Calculated properties

Crystal  Space group  Case  Functional  γ_surf [J m-2]
Cs2TeS2  Cmc21  (021) surface  r2SCAN+rVV10  0.30